First-principles data

orthorhombic HfO₂ (hafnia) (Pca2₁), complex formed by a scandium atom occupying a hafnium lattice site and a fluorine atom occupying an oxygen lattice site, +1 charge state, spin-1/2, at the O site with 3 Hf neighbors at an average distance of 2.10 Å, near-C1 symmetry | r²SCAN on HSE06 geometries (remark: a lower, rearranged state exists; the electron may be partly the host's own) | total spin population on the F atoms: 0.00 electrons | total spin population on the Hf atoms: -0.03 electrons | total spin population on the O atoms: 1.04 electrons | total spin population on the Sc atoms: -0.01 electrons